crystal; symmetry; method; remark; result
Ag6P2TeS7; Pm; r²SCAN; -; "ρ_calc 4.965 g cm⁻³; avg. NN distance r_NN 2.261 Å; lattice constant a 6.499 Å; b lattice parameter 7.668 Å; lattice parameter c 7.123 Å; conventional unit-cell parameter β 90.80 °"
Rh2SrO6; P-31m; r²SCAN; -; "ρ_calc 5.187 g cm⁻³; avg. NN distance r_NN 2.014 Å; Rh–neighbour distance averaged over the 6 closest atoms 1.951 Å"
ordered Cs2PbCl2I0.5Br1.5; Amm2; HSE; -; "ρ_calc 4.012 g cm⁻³; avg. NN distance r_NN 3.145 Å; lattice constant a 8.049 Å; b lattice parameter 8.051 Å; lattice parameter c 18.58 Å; ⟨d_NN⟩ for Br 3.005 Å"
ZrSc2Pt3Zn3; Amm2; r²SCAN; -; "ρ_calc 10.28 g cm⁻³; avg. NN distance r_NN 2.668 Å; lattice constant a 3.547 Å; b lattice parameter 12.35 Å; lattice parameter c 7.103 Å; Sc–neighbour distance averaged over the 11 closest atoms 2.933 Å"
Ca4Pd4As3P; Fmm2; r²SCAN; -; "ρ_calc 5.547 g cm⁻³; avg. NN distance r_NN 2.640 Å; lattice constant a 8.255 Å; b lattice parameter 8.393 Å; lattice parameter c 14.55 Å; As–neighbour distance averaged over the 3 closest atoms 2.454 Å"
ordered LaCr2Si0.5Ge1.5C; I4mm; GGA-PBEsol; -; "ρ_calc 7.153 g cm⁻³; avg. NN distance r_NN 2.279 Å; lattice constant a 5.647 Å; lattice parameter c 11.00 Å; Si–neighbour distance averaged over the 14 closest atoms 2.877 Å; Ge–neighbour distance averaged over the 14 closest atoms 2.899 Å"
IrRhZnIn; P-43m; r²SCAN; -; "ρ_calc 13.16 g cm⁻³; avg. NN distance r_NN 2.642 Å; lattice constant a 6.213 Å; In–neighbour distance averaged over the 8 closest atoms 2.740 Å"
PdIrTa10; P-1; r²SCAN; -; "ρ_calc 16.83 g cm⁻³; avg. NN distance r_NN 2.798 Å; lattice constant a 5.407 Å; b lattice parameter 6.656 Å; lattice parameter c 7.008 Å; Pd–neighbour distance averaged over the 14 closest atoms 3.013 Å"
AgCu3Li4Sr4O8; Pm; HSE; -; "ρ_calc 4.611 g cm⁻³; avg. NN distance r_NN 1.965 Å; lattice constant a 5.460 Å; b lattice parameter 5.330 Å; lattice parameter c 9.959 Å; conventional unit-cell parameter β 89.91 °"
ReCrPb2O6; Fm-3m; GGA-PBEsol; doubtful; "ρ_calc 10.39 g cm⁻³; avg. NN distance r_NN 2.114 Å; lattice constant a 7.823 Å; Pb–neighbour distance averaged over the 12 closest atoms 2.766 Å"
ordered Mg0.5Zn0.25Hg0.25F; P2/m; r²SCAN; -; "ρ_calc 4.931 g cm⁻³; avg. NN distance r_NN 2.236 Å"
PdV8; I4/mmm; r²SCAN; -; "ρ_calc 7.089 g cm⁻³; avg. NN distance r_NN 2.547 Å; lattice constant a 8.890 Å; lattice parameter c 3.046 Å; V–neighbour distance averaged over the 8 closest atoms 2.584 Å"